rhombohedral TiBaO3 [#160], Ba-site Ir (IrBa) by r2SCAN → r_min(Ir–O), charge state q = +5 1.71 Å, displacement of Ir from the lattice site in charge state +5 0.97 Å, r_min(Ir–O), charge state q = +4 1.75 Å, displacement of Ir from the lattice site in charge state +4 0.95 Å, r_min(Ir–O), charge state q = +3 1.94 Å, displacement of Ir from the lattice site in charge state +3 1.10 Å